## Hg2BeTe3 (Cmc21), La on Hg's site
a hydrogen-like model (on r2SCAN's band mass) results
remark: a hydrogen-like estimate
deepest defect level from the nearest band edge (HSE06): 0.00 eV
HSE06 lanthanum donor ionization energy: 0.00 eV

## triclinic ordered GeSe₀.₈₇₅S₀.₁₂₅ (P1̄, No. 2), Cl at the Se position
a hydrogen-like model (on r2SCAN+rVV10's band mass) results
remark: a hydrogen-like estimate
deepest defect level from the nearest band edge (HSE06): 0.01 eV
HSE06 chlorine donor ionization energy: 0.01 eV

## Ba4ZrN4 (P-1), La on Ba's site
the study of a defect in HSE06 (with r2SCAN's lattice and size correction) results
deepest defect level from the nearest band edge (HSE06): 0.20 eV
HSE06 lanthanum donor ionization energy: 0.20 eV

## cubic cadmium pyrotantalate (Fd3̄m, No. 227), vanadium at the Cd position
the study of a defect in HSE06 (with r2SCAN's lattice and size correction) results
deepest defect level from the nearest band edge (HSE06): 1.81 eV